DFT results

amorphous InGaZnO4 cooled from the melt at 270 K/ps, O atom (bonded to 2 In, 1 Ga and 1 Zn; 3.45 Å from the defect) at an O vacancy (charge 0; the missing O was bonded to 2 In, 1 Ga and 1 Zn; nearest metals Ga at 1.6 Å, In at 1.9 Å, Zn at 2.0 Å, In at 2.3 Å and In at 3.6 Å)
functional: HSE06 on r2SCAN geometries
remark: such values missed their lab check; a learned potential made the glass
quadrupole coupling C_Q of ¹⁷O: -0.87 MHz